| crystal | space group | case | method | remark | VBM depth below vacuum [eV] |
|---|---|---|---|---|---|
| roterbärite (CuPdBiSe3) | - | (001) face, 20.0 Å film | r2SCAN+D3(BJ)-ATM | - | 5.22 |
| CaThBr6 | Pmma, #51 | freestanding sheet, 2 layers | r2SCAN+D3(BJ) | doubtful: the cell may not be fully relaxed | 6.78 |
| Pb3CdSeTe3 (010) surface | Cm, #8 | 4.4 Å film | DFT (LDA) | - | 5.04 |
| BaCoO2 (10-10) surface | P3_121, #152 | 6.6 Å film | DFT-r2SCAN | - | 3.25 |
| SnGeSe4 | C2/c, #15 | freestanding sheet, 1 layer | N12 | - | 5.57 |
| Sr3Cd2P4 (010) surface | C2/m, #12 | 4.3 Å film | r2SCAN+D3(BJ)-ATM | - | 3.10 |
| Na3Ca2TaO6 (001) surface | Fddd, #70 | 4.9 Å film | r2SCAN+rVV10 | - | 3.64 |
| Ca2AlBiO6 | P21/c | (010) surface, 5.6 Å film | DFT-HSE06 | - | 6.09 |
| MgCd3HgTe5 (010) surface | Cm, #8 | 4.6 Å film | DFT-PBEsol | - | 5.40 |
| Li2BaCaP2 | P-3m1 | (11-20) surface, 6.6 Å film | SCAN+rVV10 | - | 3.52 |
| Sr2AsI | - | (11-20) slab, about 9 Å thick (on the ordered crystal's own axes), with N for the outermost As | HSEsol | - | 3.04 |
| Ca3SnSe4 | - | (110) film, about 12 Å thick ({100} on the underlying cubic axes), with Mg for the outermost Ca | DFT-HSE06 | - | 4.93 |
| Y2PtAs2 | - | (11-20) slab, about 8 Å thick (on the ordered crystal's own axes), with Ni for the outermost Pt | DFT-PBEsol | - | 3.43 |
| Cs2SeF4Cl2 (101) surface | I4/m, #87 | 17.4 Å film | DFT-PBEsol | - | 6.04 |
| RbMnO4 (001) surface | Pnma, #62 | 7.6 Å film | DFT-r2SCAN | - | 7.73 |
| BaMnP2Se8 (11-20) surface | P-3, #147 | 9.1 Å film | DFT-HSE06 | doubtful | 5.83 |
| wolframite-type MgMoO4 (110) surface | P2/c, #13 | 7.2 Å film | DFT-PBEsol | - | 7.43 |
| CsAgTeS3 | P21/c | (001) surface, 12.2 Å film | vdW-DF3-opt1 | - | 4.63 |
| GeSc2Te4 | I-4m2 | (100) surface, 5.8 Å film | DFT (LDA) | - | 5.24 |
| Zr2N2O (010) surface | C2/m, #12 | 6.4 Å film | HSE12s | - | 4.99 |
| NaO2Cl (100) surface | C2/c, #15 | 5.8 Å film | TASK | - | 5.29 |
| PtSnS (100) surface | Pca2_1, #29 | 6.1 Å film | HSE12 | - | 6.07 |
| Cd2Zn2Se3Te | R3m | (11-20) surface, 6.3 Å film | HISS+SOC | - | 6.19 |
| Si3Ge2Sn (100) surface | I-4m2, #119 | 4.0 Å film, hydrogen-capped | HISS | - | 5.20 |
| Ga6Te5Se | Cm, #8 | freestanding sheet, 2 layers | DFT (LDA) | doubtful | 5.13 |
| MoTlOI4 | C2, #5 | freestanding sheet, 3 layers | r2SCAN+rVV10 | not the ground state | 5.63 |
| K2AgCoH6 (11-20) surface | P-3m1, #164 | 8.4 Å film | HISS | - | 5.19 |
| Sn2O3 | C2/m, #12 | freestanding sheet, 1 layer | r2SCAN+D3(BJ)-ATM | - | 5.62 |
| Ag2CdI4 (101) surface | I-42m, #121 | 22.7 Å film | HISS | - | 7.14 |
| Ca2PbI6 | P-31m | sheet, 1 layer | HISS+SOC | - | 7.19 |
| Cd4SnSe5 (100) surface | I4/mmm, #139 | 8.0 Å film | DFT-HSE06 | - | 5.59 |
| HgP2 (001) surface | P4_32_12, #96 | 14.7 Å film | DFT (LDA) | - | 4.87 |